Calculated properties

PBEsol run on sodium lanthanum titanate (I-42m), +2.4% biaxial strain in the (001) plane, other dimensions held finished: computed VBM–CBM gap = 1.93 eV
PBE run on rhombohedral KNbO3 (R3m) finished: min. optical phonon freq. at Γ (imag. as negative) = 173.7 cm⁻¹, average ε∞ = 5.122 [experimental value: KNbO3 (Amm2): electronic permittivity 4.69]